Q: What does HSE06 give for a carbon vacancy neighboring a sulfur-for-carbon substitution (VC–SC) in 4H-silicon carbide (in its lowest form at each charge) (remark: its two charges lie on unlike sites or axes; a charge isn't stable at this strain; not checked against measurements)?
A: The (+1/0) charge transition level above the VBM at +2% biaxial strain in the (001) plane is 1.419 eV.